[PET-OMAD-S (machine-learned potential)] CdS5SeZn5 (P3m1, No. 156): formation enthalpy = -0.75 eV/atom
[PET-OMat-S (machine-learned potential)] Ta-Mo compound TaMo6 (R-3m, No. 166): formation enthalpy = -0.07 eV/atom
[PBEsol] Mg3ZnO4 (P4/mmm): formation enthalpy = -2.47 eV/atom
[RPA@r2SCAN] gold cyanide (P6mm, No. 183): formation enthalpy = 0.45 eV/atom
[PBEsol] Mg2AsH (R-3m): formation enthalpy = -0.38 eV/atom
[vdW-DF-C09] A15 PdV3: formation enthalpy = -0.14 eV/atom
[MS0] copper thallium indium selenide (Cu2TlInSe4) (I-4, No. 82) (remark: doubtful: it includes the strain energy of another functional's geometry): formation enthalpy = -0.32 eV/atom
[LDA] BeSe3TeZn3 (P3m1, No. 156) (remark: doubtful: it includes the strain energy of another functional's geometry): formation enthalpy = -0.54 eV/atom
[AM05] Ti2Sn (Cmmm) (remark: doubtful: it includes the strain energy of another functional's geometry): formation enthalpy = -0.37 eV/atom
[r2SCAN+D3(BJ)] magnesium gold fluoride (MgAu2F8) (C2/m, No. 12): formation enthalpy = -1.89 eV/atom
[PET-OMAD-S (machine-learned potential)] potassium palladium platinum sulfide (K4PdPtS4) (Cm, No. 8): formation enthalpy = -0.94 eV/atom
[r2SCAN+SOC] V5Sn (Cmmm): formation enthalpy = -0.06 eV/atom
[N12] Ba2AgAsO6 (I4/m): formation enthalpy = -1.60 eV/atom
[PBEsol] Ag2GaInSSe3 (P1, No. 1): formation enthalpy = -0.41 eV/atom
[optB88-vdW] lanthanum copper carbide (La2CuC) (Immm, No. 71): formation enthalpy = -0.10 eV/atom
[TPSS] Rh-Ni-Ru-Al compound Rh4NiRuAl6 (I4/mmm, No. 139) (remark: doubtful: it includes the strain energy of another functional's geometry): formation enthalpy = -0.96 eV/atom